| formula | space group | case | functional | remark | result |
|---|---|---|---|---|---|
| an isolated pair of neutral Mg and Zr atoms | - | lowest electronic state found, the interaction energy over the bare nuclei's repulsion | scalar-relativistic r2SCAN | not checked against measurements | screening function of the repulsive pair potential at 0.5 Å 0.0714; screening function of the repulsive pair potential at 0.6 Å 0.0478; screening function of the repulsive pair potential at 0.7 Å 0.0330; screening function of the repulsive pair potential at 0.8 Å 0.0241 |
| surface-bound Pt(PF3)4 on PtSi (011) in the b < a < c axis setting, Si-terminated | - | - | RPBE//rev-vdW-DF2 | the same calculation in rev-vdW-DF2 missed its lab check | adsorption energy E_ads (negative = bound) 0.27 eV; formation energy relative to Pt(s), HF(g), PH3(g) and H2(g) -5.29 eV |
| diamond cubic Si | Fd-3m | interstitial C next to interstitial O, in its lowest form at each charge | r²SCAN | - | lowest eigenvalue of the elastic dipole tensor in charge state 0 (positive for lattice expansion) -1.7 eV; middle principal value of the elastic dipole tensor Pij at q = 0 (positive = expands the crystal) 5.9 eV; largest principal value of the elastic dipole tensor in charge state 0 (positive for lattice expansion) 23.4 eV |
| gaseous Sr(C5Me5)2 | - | name: bis(pentamethylcyclopentadienyl)strontium | ωB97X-D3(BJ) | - | Hirshfeld charge on Sr 0.64 e; Hirshfeld charge on each pentamethylcyclopentadienyl ligand -0.32 e |
| the aqueous conversion of [Ce(H2O)9]⁴⁺ (tricapped trigonal prismatic, singlet) to [Ce(H2O)8]⁴⁺ (square antiprismatic, singlet) | - | balanced by liquid water | ωB97M-V/SMD//B3LYP-D4 with no outer waters | not checked against measurements | change in standard Gibbs free energy at 25 °C 5.7 kJ mol⁻¹ |
| pseudomorphic Os/Ta(110) | - | - | rev-vdW-DF2 | the same calculation in r2SCAN+rVV10 missed its lab check on wetting | wetting energy per atom for monolayer 1 (relative to unstrained bulk metal, negative if wetting is favorable) 0.18 eV; incremental formation energy per atom of layer 2 vs. unstrained bulk metal 0.89 eV; incremental formation energy per atom of layer 3 vs. unstrained bulk metal 0.52 eV; difference in surface energy between the 1 ML-covered and clean substrate, film atoms referenced to the bulk metal 0.38 J m⁻²; adsorption energy per atom of the first monolayer, free-atom reference (positive = exothermic) 8.53 eV; energy per atom to bury the first monolayer beneath the top substrate layer -0.22 eV |
| single W adatom at a close-packed step of Cu(100) | - | - | RPBE | the same calculation in r2SCAN+rVV10 missed its lab check on metal adatoms; the adatom is metastable, as it's lower once it enters or rearranges the surface; functionals disagree on its spin | energy change on adsorbing a free atom at the step's foot (negative if bound) -3.650 eV |
| bond-breaking step that turns adsorbed CH3CH(CH3)NCHCNCH(CH3)CH3 into adsorbed CH3CH(CH3)NCCHNC(CH3)CH3 plus hydrogen adatom on Co/Si-terminated CoSi(100) | - | - | RPBE//rev-vdW-DF2 | not checked against measurements | ΔEr (each adsorbed species calculated separately) 0.67 eV |
| WSi2 | - | (3 2 -1)-oriented surface, C11b structure, unreconstructed, vicinal to (110), third lowest-energy edge termination in PBEsol at midway chemical potentials, whose least coordinated atom is W with 5 neighbours, with 1 fewer Si atom per period than the crystal and its terraces would have | LDA on rescaled PBEsol geometries | not checked against measurements | workfunction 4.3 eV |
| anatase TiO2(001) bearing 4.7 terminal OH groups per nm², after uptake of 0.8 HCl per nm² | - | surface area of 1.28 nm² per cell | r2SCAN+rVV10 | a rebuilt layer, which a real surface needn't reach | highest occupied state of the slab relative to the vacuum level -7.60 eV; conduction band minimum of the slab relative to vacuum -4.90 eV |
| amorphous Al2O3 with 7.2×10¹⁴ OH/cm² | - | reaction O-H* + MoCp2H2 → O-MoH2(C5H5)* + CpH (MoCp2H2 = bis(cyclopentadienyl)dihydridomolybdenum) at a full inhibitor layer of acetic acid (bound by AcOH + OH* → C2H3O2* + H2O; 5.4 per nm²), supercell area 1.11 nm², p_gas = 10 Pa | transition-state theory on HSE06-D3(BJ)//r2SCAN+rVV10 | not checked against measurements; one patch of a glass that a learned potential made; the reference layer relaxed to a lower form; the slab has a lower form; with estimated vibrations | log10(net TOF / s⁻¹) at 150 °C, without competing reactions -46.2; log10(net TOF / s⁻¹) at 250 °C, without competing reactions -37.5; log10(net TOF / s⁻¹) at 350 °C, without competing reactions -31.6 |
| strontium- and germanium-codoped wurtzite GaN, with 8.33% and 8.33% of cation sites occupied, respectively | - | cell and ions relaxed to zero stress, one Ga40Sr4Ge4N48 SQS cell, single ferroelectric domain | r2SCAN+rVV10 | not checked against measurements | elastic stiffness C11 301 GPa; elastic stiffness C12 123 GPa; elastic stiffness C13 100 GPa; elastic stiffness C33 325 GPa; elastic stiffness C44 79 GPa |
| α-cristobalite SiO2(101) slab terminated with F at an areal density of 4.9 nm⁻² | - | etch step (*O)SiF3 + COF2(g) → *OCOF + SiF4(g) (COF2 breaking the last Si-O back bond; once the site has reacted with 2 HF), simulation cell of 1.63 nm² | r2SCAN+rVV10 | - | pre-reaction highest occupied energy level of the slab with respect to vacuum -9.17 eV; energy of the lowest unoccupied state of the initial slab, referenced to vacuum -2.26 eV; top of the slab's occupied states relative to vacuum at the end of the step, with any evolved gas removed -8.83 eV; E_LUMO − E_vac of the slab (after the step, any gaseous product desorbed) -2.50 eV |
| orthorhombic Lu7Te | Cmcm | r2SCAN-relaxed structure, a < b < c | HSE06 | a lower, magnetic state may exist | vF (Fermi-surface average) 2.90 ×10⁵ m/s |
| the reaction CH3CH* → CH3C* + H* on Si-terminated TiSi(210) (axes b < c < a) | - | - | harmonic transition-state theory on optB88-vdW//rev-vdW-DF2 | the same calculation in rev-vdW-DF2 missed its lab check on barriers | log10 of the forward rate constant in s⁻¹ at 200 °C 4.3; log10 of the forward rate constant in s⁻¹ at 300 °C 5.9; log10 of the forward rate constant in s⁻¹ at 400 °C 7.0; log10 kb (s⁻¹ per site, unit coverages) at 300 °C 8.4 |
| HCOOH* → HCOO* + H* on Ir(211) | - | - | harmonic transition-state theory on rev-vdW-DF2 | this method missed its lab check on barriers | log10 of the forward rate constant in s⁻¹ at 200 °C 11.6; log10 of the forward rate constant in s⁻¹ at 300 °C 11.8; log10 of the forward rate constant in s⁻¹ at 400 °C 11.9; log10 kb (s⁻¹ per site, unit coverages) at 300 °C 1.1; log10 of the reactive sticking coefficient at 300 °C 0.0 |
| Ge(100)(2×1) with two Cl atoms per dimer (one on each Ge) | - | etch step (*Ge)2(*GeCl)GeCl + HF(g) → (*Ge)2(*GeCl)GeF + HCl(g) (HF replacing Cl), simulation cell of 1.28 nm² | r2SCAN+rVV10 | this method missed its lab check on barriers | forward barrier from the adsorbed state 1.04 eV; energy of the transition state with respect to the infinitely separated reactants 0.68 eV; backward activation energy Ea,b (adsorbed products as reference) 0.51 eV; overall energy barrier (largest increase from any state to a subsequent one, including desorption) 1.04 eV |
| bare (10-10) face of AlN | - | adsorbed product of the step SiMe3(NMe2) → SiMe3* + NMe2*, θ = 1.08 nm⁻² | r2SCAN on r2SCAN+rVV10 geometries | the product may have lower forms | vacuum level (VL) shift due to the adsorbate, referenced to the adsorbate-free surface -0.42 eV |
| clean (110) surface of tungsten | - | reaction [C2H3O2]* + MoF6 → F* + [C2H3O2]MoF5* at a full inhibitor layer of acetic acid (bound by AcOH → C2H3O2* + ½ H2; 7.4 per nm²), A = 1.48 nm² per cell | rev-vdW-DF2//r2SCAN+rVV10 | not checked against measurements; the adsorbed precursor is ionized, so this holds only at about one per cell | activation energy Ea referenced to the adsorbed state 3.54 eV |
| the reactant complex of the gas-phase protolysis TiCpCl3 + HCOOH → Ti(HCOO)CpCl2 + HCl | - | singlet | ωB97M-V//ωB97X-D3(BJ) | not checked against measurements | enthalpy minus the summed enthalpies of the isolated reactants, all at 298 K -30.4 kJ mol⁻¹ |
| WS2 bilayer in the fully eclipsed AA configuration (AbA AbA) | - | under a normal load of 2 GPa, stacking sequence read from the bottom, uppercase = anion | HSE06-D3(BJ) on r2SCAN+rVV10 geometries | not checked against measurements; sensitive to the layer spacing, which this method didn't relax | energy (enthalpy) difference with respect to the AbA BcB configuration 184.28 meV per unit cell |
| free pair of neutral krypton and rhodium atoms | - | lowest-energy state found, with respect to the isolated atoms | scalar-relativistic ωB97M-V | not checked against measurements | potential energy of interaction with the atoms 0.3 Å apart 9878.7 eV; potential energy of interaction with the atoms 0.35 Å apart 6644.2 eV; potential energy of interaction with the atoms 0.4 Å apart 4706.4 eV; potential energy of interaction with the atoms 0.45 Å apart 3345.2 eV; potential energy of interaction with the atoms 0.5 Å apart 2386.5 eV; potential energy of interaction with the atoms 0.6 Å apart 1316.0 eV |
| antipolar orthorhombic (Pbca) HfO2 with Si on 6.25% of the cation sites and uncompensated vacancies on 1.56% of the O sites | - | stress-free, one quasi-random Hf30Si2O63 cell | r2SCAN+rVV10 | - | volume per cation site 32.71 Å3 |
| CoSi2 | Fm-3m | free-standing 3.99 nm thick (111) film, 39 atomic layers, both faces Si-terminated and cut 0.77 Å above the next Co layer | PBEsol on rescaled r2SCAN geometries | not checked against measurements | excess energy with respect to bulk at 0 K 0.068 eV/atom; energy relative to bulk, normalised to the nominal surface area (T = 0 K) 1.73 J m⁻² |
| 4H-SiC (P63mc) with Ge on 2.78% of the Si sites (1.3×10²¹ cm⁻³) | - | periodic array of neutral dopants, site beside 4 C (hexagonal), at the undoped r2SCAN lattice, site symmetry 3m, no spin-orbit coupling | TASK on r2SCAN geometries | not checked against measurements; another form is close in energy, and other methods may prefer it | rms electron–defect scattering matrix element of the dopant multiplied by supercell volume Ω, for q = 0.79 Å⁻¹ at 0.40 eV from the conduction band edge 6 eV Å³ |
| gaseous GaFI2 | - | name: fluorodiiodogallium | r2SCAN-D4//ωB97X-D3(BJ) | this method's mean absolute error is over its lab check's limit | IP_vert 9.61 eV |
| wurtzite GaN in which Mg replaces 12.5% of the cations and 4.17% of the N sites are left vacant for charge compensation | - | relaxed lattice parameters and positions (zero stress), one Ga42Mg6N46 SQS, no configurational averaging | r²SCAN | not checked against measurements | vL along c at constant D 7.72 km s⁻¹ |
| reaction PhMe* + O* → cyclo[C(CH2)CHCHCHCHCH]* + OH* on Mo(110) | - | - | r2SCAN+rVV10//rev-vdW-DF2 | the same calculation in rev-vdW-DF2 missed its lab check | E_act vs. separately adsorbed reactants 1.18 eV |
| the reaction HCOOH* → CHOH* + O* on Ru(0001) | - | - | RPBE//rev-vdW-DF2 | not checked against measurements | ΔEr (each adsorbed species calculated separately) -0.15 eV |
| substitution of Si by C at the coincidence interface formed by the Si-terminated (111) surface of CoSi2 and the (0001) surface of β-Si3N4 | - | interfacial solute density of one atom per 0.49 nm², 4:1 surface cells in coincidence at 0°, Si3N4 side strained by -1.2% and -1.2% | PBEsol | the same calculation in r2SCAN missed its lab check; an idealized interface, with no sites tried inside the Si3N4; the fracture surfaces are metastable | solute-induced change in the work of separation per solute atom in the Rice-Wang model, solute on the CoSi2 side after fracture (negative = embrittling) 0.36 eV |
| tetragonal P42/nmc phase of HfO2 with Si on 6.25% of the cation sublattice and charge-uncompensated vacancies on 3.12% of the O sublattice | - | relaxed lattice parameters and positions (zero stress), one Hf30Si2O62 SQS, no configurational averaging | HSE06 on r2SCAN+rVV10 geometries | not checked against measurements | highest occupied level relative to that of the polar Pca2_1 phase, aligned at the anions 0.00 eV; conduction band minimum relative to that of the polar Pca21 phase (aligned at the anions) -0.37 eV |
| amorphous HfO2 with 6.7 F per nm² | - | reaction Hf* + 4 F* + 2 Hacac(g) → Hf vacancy + HfF2(acac)2(g) + 2 HF(g) at a top Hf atom (originally bonded to 5 F and 1 O), 1.19 nm² cell | ωB97M-V//r2SCAN+rVV10 | r2SCAN+rVV10 missed its lab check on which materials etch; one patch of a glass that a learned potential made; the surface is metastable, as it has a lower form | overall reaction energy, normalized per atom removed 3.73 eV |